{"compound": "cubic LaY3N4", "space_group": "Pm-3m", "method": "MS-B86bl", "formation energy referenced to the Fm-3m phases of LaN and YN [meV atom⁻¹]": 68.22}
{"compound": "tetragonal LaYN2", "space_group": "P4/mmm", "method": "DFT-r2SCAN", "formation energy referenced to the Fm-3m phases of LaN and YN [meV atom⁻¹]": 95.39}
{"compound": "cubic La3YN4", "space_group": "Pm-3m", "method": "DFT-r2SCAN", "remark": "doubtful: the cell and its end members may not have kept one structure", "formation energy referenced to the Fm-3m phases of LaN and YN [meV atom⁻¹]": 65.68}